Calculations on a Cd-on-vanadium substitution in CaV2O5 [P21/m, No. 11] (1 in 8) with HSE yield a substitution energy of 6.38 eV.
With r²SCAN+D3(BJ), we obtain for TiPtO4 [I41md, No. 109] a volume of 10.6 Å³ per atom.
Calculations on a Mg-on-Pt substitution in VPt3 [Pm-3m, No. 221] (8.33% Mg) with HSE yield a density of states within about 0.4 eV of the Fermi level of 0.332 states/eV per atom, a spin polarisation near the Fermi level of 36.11 %, a net spin moment of the cell of 7.152 μB and a largest spin moment on one atom of 1.877 μB.
Calculations on TiTa2Te4 [C2/m, No. 12] with PET-OMat-S (machine-learned potential) yield a bulk modulus of 67 GPa.
Calculations on Mn3Fe2Ge3 [Fmmm, No. 69] with rVV10 yield a magnetocrystalline anisotropy (positive for an easy axis) of 0.006 meV/atom, a magnetocrystalline anisotropy per volume (positive for an easy axis) of 0.080 MJ/m³, an orbital moment of the most magnetic element of 0.018 μB, an energy of mixing from Mn5Ge3 and Fe5Ge3 in the Im-3m structure of -22.32 meV/atom, a Poisson's ratio (Hill average) of 0.282 and a longitudinal speed of sound in a polycrystal of 6.123 km/s.
Calculations on a neutral W-site vacancy (site 2 of 6) in HfTiW14 [Cmmm, No. 65] (32-atom cell) with r²SCAN yield a density of states within about 0.4 eV of the Fermi level of 0.580 states/eV per atom.
Calculations on a Cl-on-Te substitution in Pd7SnP2Te2 [I4/mmm, No. 139] (1 in 4) with MACE-MPA-0 (machine-learned potential) yield a substitution energy of 0.26 eV.
With GW (G0W0 from HSE06), we obtain for the neutral F self-interstitial in TlFeF6 [R-3, No. 148] (32-atom cell) (remark: doubtful) a theoretical widest gap near the Fermi level of 3.997 eV.
With HSE12s, we obtain for a free-standing 2D crystal of InGaSe2 [Pmma, No. 51] (1 layer) a theoretical band gap of 2.50 eV.
With PET-MAD-S 1.6 (machine-learned potential), we obtain for a Ta-on-Ti substitution in TiMo2Al8 [Cm, No. 8] (1 in 5) a substitution energy of 0.26 eV.
With PET-OMat-S (machine-learned potential), we obtain for a neutral B-site vacancy in Co5B2Si [Fmmm, No. 69] (32-atom cell, from the pure elements) a defect formation energy of 1.29 eV.
Experiment gives SbTaO4 (phase not stated) a band gap of 3.7 eV (powder). With SOGGA11-X, we obtain for SbTaO4 [Pnna, No. 52] a theoretical widest gap near the Fermi level of 6.009 eV and a theoretical gap between filled and empty levels of 6.009 eV.